Calculated properties

formula; space group; case; functional; remark; result
baddeleyite-type HfO₂; -; Nᵢ defect, μ_tot(q = +1) = 0 μB, μ_tot(q = 0) = 1 μB, q = +1 in a metastable atomic configuration; HSE; "a lower electronic state was found; one vibration describes it poorly; from an extrapolated curve; such values missed their lab check"; Huang Rhys factor (charge 0, from the geometry of charge +1) 150
alpha-quartz SiO2; P3221; B on Si's site next to a vacancy of O, net spin 0 μB at charge +1 and 1 μB at charge 0, in a metastable form at charge 0; HISS; "one vibration describes it poorly; from an extrapolated curve; such values missed their lab check"; Huang Rhys factor (charge 0, from the geometry of charge +1) 210
β-Si₃N₄; P6₃/m; O_N defect, 3-fold Si-coordinated N site, mean distance 1.73 Å, total magnetic moment 0 μB for q = +1 and 1 μB for q = 0; DD-r²SCAN; "one charge is never the lowest (negative U); one vibration describes it poorly; such values missed their lab check"; "Huang Rhys factor (charge +1, from the geometry of charge 0) 45; effective phonon energy (charge +1, along the +1/0 configuration coordinate) 60 meV; effective phonon energy (charge 0, along the +1/0 configuration coordinate) 40 meV; emission width at 0 K (hole capture at charge 0) 0.57 eV"